DFT results

Al(CH$_{3}$)$_{2}$F* dissociation into Al(CH$_{3}$)F* and CH$_{3}$* on W(110) by optB88-vdW//rev-vdW-DF2 (remark: this method puts whole depositions too far uphill; a bond is so stretched that an adsorbate may be little more than its pieces) => Δ$_{r}$E for separately adsorbed species -0.45 eV
gas-phase reaction Hf(NHMe)(OMe)3 → HfH(OMe)3 + HN=CH2 by transition-state theory on r2SCAN-D4//PBE0-D3(BJ) (remark: not checked against measurements; the saddle lies below the separated products) => log10 of the first-order rate coefficient at the high-pressure limit, in s⁻¹, at 200 °C -7.4, log10 of the first-order rate coefficient at the high-pressure limit, in s⁻¹, at 300 °C -3.9, log10 of the first-order rate coefficient at the high-pressure limit, in s⁻¹, at 400 °C -1.4
(Al_Hf, V_O) defect pair at the 180° domain wall parallel to (100) in the polar orthorhombic Pca2₁ phase of Hf$_{0.5}$Zr$_{0.5}$O$_{2}$, with the tetragonal pattern reversed and the polar layers in register, cations ordered in planes that alternate along c, charge +1, defect at (0, 0, 0) and (-0.25, -0.25, -0.25) of the non-polar parent's cell, 3-fold O site, one defect per 51 Å² of wall, wall moving with oxygen crossing the cation plane by LDA on r2SCAN+rVV10 geometries (remark: not checked against measurements) => barrier to domain-wall motion in the defect-free reference, same wall area 0.138 eV
a-HfO$_{2}$ with a surface OH coverage of 6.7 per nm², H2O adsorbed on a full inhibitor layer of bis(dimethylamino)dimethylsilane (bound by SiMe2(NMe2)2 + H* → SiC4H12N* + C2H7N; 1.7 per nm²), 1.19 nm² cell by transition-state theory on optB88-vdW//r2SCAN+rVV10 (remark: r2SCAN+rVV10 missed its lab check on layers' densities and losses; one patch of a glass that a learned potential made) => Arrhenius activation energy E$_{a}$,des for desorption of the intact molecule, T = 250 °C 0.53 eV, decadic logarithm of the molecular desorption rate constant in s⁻¹ at 150 °C 9.3, decadic logarithm of the molecular desorption rate constant in s⁻¹ at 250 °C 10.5, decadic logarithm of the molecular desorption rate constant in s⁻¹ at 350 °C 11.4, decadic logarithm of the molecular desorption rate constant in s⁻¹ at 450 °C 11.9
wurtzite Al0.67Sc0.33N with P on 4.17% of the anion sites, stress-free, one quasi-random Al32Sc16P2N46 cell by DFT-HSE06 (remark: the same calculation in r2SCAN+rVV10 missed its lab check) => k_t² 14.8 %
otherwise H-covered Si(001) with a (2×1) reconstruction, reaction SiH2CH3* + H* → SiH2* + CH4(g) (elimination from an adsorbed fragment; the group's CH3 leaves with the other site's H) at the two atoms of one dimer (Ge-SiH2CH3 and Ge-H), 2.36 nm² cell by ωB97M-V//r2SCAN+rVV10 (remark: not checked against measurements; the path's product lies well above the lowest) => E$_{rxn}$ to fully separated products 1.97 eV, ΔE(ads. products), pre-desorption reaction energy 1.82 eV, energy of desorption of the gaseous product 0.14 eV
gaseous SnCl4(NH3), name: amminetetrachlorotin by r2SCAN-D4//ωB97X-D3(BJ) (remark: not checked against measurements) => vertical ionization potential 10.33 eV, IE_ad 9.80 eV, vertical electron affinity (VEA) 0.94 eV, EA (adiabatic) 2.21 eV, vertical electron detachment energy of the anion 3.56 eV
clean β-Si$_{3}$N$_{4}$(0001) surface, surface Si atom (bonded to 3 N, and to Cl of the adsorbate; 0.2 Å below the adsorbate-free surface's top heavy atom) beside reacted SiCl4 (split into Cl3Si (on N and Si) and Cl (on Si)), coverage 0.67 per nm² by r2SCAN ΔSCF on r2SCAN+rVV10 geometries (remark: its lab check passed, but had no case like this; the surface is metastable, as it has a lower form; other products may be lower) => Si 2p3/2 core-electron binding energy (CEBE) from the adsorbate-free substrate's vacuum level on a scale anchored to one measured line 108.01 eV, silicon 2p3/2 core-electron binding energy shift (ΔCEBE) from the same level in the substrate 1.20 eV, Si 2p3/2 initial-state shift vs. the substrate line 1.19 eV, relaxation contribution to the Si 2p3/2 chemical shift with respect to the substrate peak 0.01 eV